TiSi2 in Cmcm, C49 structure, axes a < c < b, in shear on (010) along [100], other stresses relaxed by DFT-r2SCAN -> d(Ti–Si) of the most stretched bond at shear strain γ = 17.5% 2.957 angstrom
aqueous cleavage of the Ge-O bond of Ge(GeH3)3-OH (a cluster model of germanium) by HF2⁻, with 3 extra explicit water molecules and 1 M etchant, via an associative route by ωB97M-V/C-PCM//B3LYP-D4 (remark: this method missed its lab check; no saddle was found, so a constrained structure stands in for it; in ωB97M-V/SMD it lies below a neighboring minimum, so is no barrier from that side) -> ΔG‡(TS1) vs. separated reactants (Ge–F formation, 25 °C) 35.5 kJ mol⁻¹
Ti(CH₃)Cl₃ on the mixed silicon/titanium-terminated Ti₅Si₃ (0001) surface by RPBE//rev-vdW-DF2 (remark: the same calculation in rev-vdW-DF2 missed its lab check on binding energies; the program warned about an electronic state; some starts fell apart, so it may be short-lived) -> harmonic free energy of adsorption at 10 Pa and 200 °C 0.07 eV, harmonic free energy of adsorption at 10 Pa and 300 °C 0.35 eV, harmonic free energy of adsorption at 10 Pa and 400 °C 0.64 eV
hydroxylated monoclinic ZrO₂(001) surface (7.5 bridging OH/nm²), C atom (in CH3AlCl; bonded to 3 H and Al) of the adsorbed product of the step O-H* + AlMe2Cl → O-AlMeCl* + CH4, adsorbed at an areal density of 0.93/nm² by r2SCAN ΔSCF on r2SCAN+rVV10 geometries (remark: not checked against measurements; the product may have lower forms) -> C 1s CLS (reference: C bonded to 3 H and Al in AlMe2Cl gas) -1.96 eV, initial-state part of the C 1s binding-energy shift relative to C bonded to 3 H and Al in gas-phase AlMe2Cl -0.96 eV, relaxation part of the C 1s core-level binding-energy shift relative to C with 3 H and Al neighbors in isolated gas-phase (CH3)2AlCl -1.00 eV
α-cristobalite SiO₂(101) with a single-silanol density of 4.9 nm⁻², band of the Si-O stretch of OH bonded to Si (mixed with the bend of OH bonded to Si; motion of the slab's own bonds; 6 modes per cell) at the reacting site after the step Hf-O-H* + TiCl4 → Hf-O-TiCl3* + HCl (earlier: HfCl4 binds at O-H and loses Cl as HCl, then H2O replaces the grafted group's Cl with OH, releasing HCl (three times)), cell covering 1.6 square nanometres by rev-vdW-DF2 (remark: not checked against measurements; the product may have lower forms) -> per-cell infrared absorption intensity for light polarized normal to the surface 180 km/mol
the aqueous cleavage of the Ge-Si bond of GeH2-Si on an edge of a ten-atom cage cut from silicon and capped with H, as on a (100) face, with Si elsewhere (a cluster model of SiGe) by OH⁻, 3 further explicit waters, etchant at 1 mol/L, direct path with no adduct by PBE0-D3(BJ)/SMD//B3LYP-D4 (remark: this method missed its lab check; no saddle was found, so a constrained structure stands in for it) -> ΔG(separated reactants → TS1) at 25 °C for Ge–Si cleavage with Ge–O formation and H transfer 106.9 kJ mol⁻¹
Nb in place of one Si atom 0.6 Å below the Ni-terminated δ-Ni2Si(100) surface, axes b < a < c by BEEF-vdW on rescaled rev-vdW-DF2 geometries (remark: the same calculation in rev-vdW-DF2 missed its lab check on pure metals; the clean slab may be magnetic) -> substitution energy E_sub (Nb on the Si site, elemental solid reference states) 1.78 eV
TiTaN₂ in I4₁/amd, gallium diffusion via vacancies, ordered compound, not a random alloy, X_N–V_N pair (X = migrating atom) by PBEsol on r2SCAN geometries (remark: the same calculation in r2SCAN missed its lab check) -> activation energy of diffusion at a fixed vacancy concentration 2.06 eV
bare MgO(100), band of the Si-C stretch of CH3 bonded to Mg and Si (mixed with the symmetric Si-C stretch of CH3 bonded to Si; one mode per cell) at the reacting site after the step SiMe3(NMe2) → SiMe3* + NMe2*, 1.4 nm² cell by HSE06-D3(BJ) (remark: the product may have lower forms) -> average interatomic distance in the bonds that stretch 1.907 angstrom
reactant complex of the gas-phase ligand exchange W((CH3)3CN)2(N(CH3)2)2 + AlH3 → WH((CH3)3CN)2(N(CH3)2) + AlH2(N(CH3)2), singlet spin state by ωB97X-D3(BJ) -> Al-N bond distance (bond that forms during the reaction) 3.58 angstrom, Mayer bond order of the new Al–N bond made by the reaction 0.00
interstitial hydrogen in amorphous indium hafnium zinc oxide (In:Hf:Zn = 3:1:2), number of atoms: 145, sample index: 1 by HISS + transition-state theory with r2SCAN prefactors (remark: a learned potential made the glass; the activation energy is too high, to judge by measurements on In-Ga-Zn oxides) -> log₁₀(D / cm² s⁻¹) in charge state +1 at 100 °C -17.2, log₁₀(D / cm² s⁻¹) in charge state +1 at 200 °C -14.2, log₁₀(D / cm² s⁻¹) in charge state +1 at 300 °C -12.3, log₁₀(D / cm² s⁻¹) in charge state +1 at 400 °C -10.8
*MoCl₄ → *MoCl₃ + *Cl on CO*-precovered Mo(110), 10.7 CO* nm⁻², 1.12 nm² of surface per periodic cell by r2SCAN+rVV10//rev-vdW-DF2 (remark: the same calculation in rev-vdW-DF2 missed its lab check on clean surfaces' barriers; the saddle has no imaginary mode on a rigid slab; the top lies below the separated reactants or products) -> ETS relative to the gas-phase reactant -1.39 eV
bilayer of GaSe-type GaInSe2 (Se-Ga-In-Se from the bottom) in AbbA CbbC stacking, site order: bottom to top, uppercase = anion by HSE06-D3(BJ) on r2SCAN+rVV10 geometries (remark: not checked against measurements) -> potential step ΔV (upper minus lower vacuum) -503.6 mV
ZrCl₄ adsorbed at the bare WC(0001) surface terminated by W atoms, coverage 1.14 per nm², reacted: split into ZrCl2 (on W) and 2 × Cl (on W), 2 Zr-Cl bonds opened by rev-vdW-DF2 (remark: the same calculation in r2SCAN+rVV10 missed its lab check; other products may be lower) -> energy change on reactive adsorption of the gas-phase molecule (negative if exothermic) -3.22 eV
a bilayer of GaSe-type GaInS2 (S-In-Ga-S from the bottom) on HfSe2 sliding from AbC AccA to AbC BaaB stacking, sites lettered from the bottom, anions in capitals, strained to a common lattice by DFT (LDA) (remark: not checked against measurements) -> lattice constant 3.667 angstrom, change in the electrostatic potential step (top vacuum minus bottom vacuum) -92.3 mV, switchable P_2D (half the absolute change in vertical dipole per area) 0.408 pC/m, E_barrier for interlayer sliding out of AbC AccA stacking 25.29 meV per unit cell, area-normalized sliding barrier for sliding away from AbC AccA stacking 2.172 meV/Å^2, energy barrier to sliding out of AbC BaaB stacking 5.21 meV per unit cell
*HCHO → *HCO + *H on PF₃*-precovered Ir(111), 2.9 PF₃* nm⁻², 1.03 nm² of surface per periodic cell by rev-vdW-DF2 (remark: not checked against measurements) -> ΔE_rxn (species adsorbed separately) -0.58 eV